DFT results

| compound | symmetry | method | L* | CIE 1976 a* coordinate | colour coordinate b* | C* value in CIELAB color space |
|---|---|---|---|---|---|---|
| Ca2NiRhZn | Imm2 | r2SCAN | 76 | 0.00 | 3 | 3 |
| Ti3Ga2Al | C2/c | r2SCAN | 78 | 0.00 | 1 | 1 |
| Sc2Zn6Si3 | P-62m | r2SCAN | 81 | -4 | 1 | 4 |
| MoFeP2 | P6_3/mmc | r2SCAN | 72 | 3 | -3 | 4 |
| CaPd4Ag | F-43m | r2SCAN | 81 | -3 | 8 | 8 |
| ScPd2Sn2 | Pmmn | r2SCAN | 77 | 0.00 | 2 | 2 |
| Sc5Pd9Si7 | P-6 | r2SCAN | 78 | 0.00 | 6 | 6 |
| La4FeBi2 | I4/mmm | r²SCAN+rVV10 | 70 | 2 | -4 | 4 |
| Pt2VAl | P4/mmm | r2SCAN | 79 | -2 | -1 | 2 |
| La2Ir4GaGe3 | P-4m2 | r2SCAN | 75 | -1 | 4 | 4 |
| YNi3AlB | P6/mmm | r2SCAN | 72 | 2 | 8 | 8 |
| Zr4CSb2N | P-3m1 | r2SCAN | 76 | 4 | 2 | 5 |